## gaseous RhCp(CO)(OH2), name: aqua(carbonyl)(cyclopentadienyl)rhodium
binary-encounter-Bethe (BEB) theory on G0W0 levels//ωB97X-D3(BJ) results
remark: not checked against measurements
total electron-impact ionization cross section at 50 eV: 24.7 Å²
total electron-impact ionization cross section at 70 eV: 26.0 Å²
total electron-impact ionization cross section at 100 eV: 25.5 Å²
total electron-impact ionization cross section at 200 eV: 20.6 Å²
total electron-impact ionization cross section at 500 eV: 12.3 Å²
total electron-impact ionization cross section at 1000 eV: 7.48 Å²

## amorphous HfO2 with 6.7 OH per nm², C atom (in C9H21O3Ti; bonded to H, O and 2 C; one of 3 alike) of the adsorbed product of the step O-H* + Ti(OiPr)4 → O-Ti(OiPr)3* + iPrOH, coverage 0.84 per nm²
r2SCAN on r2SCAN+rVV10 geometries results
remark: one small patch, and a learned potential made the glass; the product may have lower forms
Bader charge of C (ground state): 0.56 e
Bader charge of C (with the core hole, counting its charge): -0.54 e
adsorbate's gain of Bader electrons with the core hole (which overstates the charge transfer): 0.14
range of the initial-state C 1s shifts over the like atoms (highest less lowest): 0.12 eV